First-principles data

Calculations on a Ni atom occupying a Zr lattice site (Ni_{Zr}) in monoclinic zirconia (charge +1, spin 1/2, about C1 symmetry, nucleus: Zr with 7 O at 2.04 to 2.42 Å, 2.42 Å from the atom with the most spin) with r2SCAN on HSE06 geometries (remark: hardly checked against measurements for such a metal; a lower, rearranged state exists; the isotropic part is numerically unsure by about 3 MHz; the isotropic part lacks core polarization; in a test radical the isotropic part was over 25% off the all-electron value) yield an isotropic component of the ⁹¹Zr hyperfine tensor of 6.59 MHz.